{"formula": "(112̄0) ScCuTe₂ surface", "sg": "No. 156", "case": "4.2 Å slab", "xc": "DFT-r2SCAN", "EA [eV]": 3.94}
{"formula": "K4ZnP2", "sg": "R-3m", "case": "(11-20) surface, 14.2 Å film", "xc": "PW91", "EA [eV]": 2.34}
{"formula": "(100) baddeleyite-type titanium dioxide surface", "sg": "No. 14", "case": "4.7 Å slab", "xc": "DFT-PBEsol", "EA [eV]": 5.23, "experiment": "TiO2 (phase not stated): electron affinity 4.1 eV"}
{"formula": "(010) Al₂InGa₃Sb₆ surface", "sg": "No. 8", "case": "13.1 Å slab", "xc": "DFT (LDA)", "EA [eV]": 4.24}